Calculated properties

compound, symmetry, case, functional, result
CaRh3Sn2, "P6/mmm, #191", fixed CaRh3Ge2 cell, PBEsol+DMFT, computed energy gap 0.00 eV
RbCNS, "Pbcm, #57", fixed KCNS cell, PBEsol, average distance from each atom to its closest neighbor 1.739 angstrom; mean Rb-site bond distance (CN = 4) 2.966 angstrom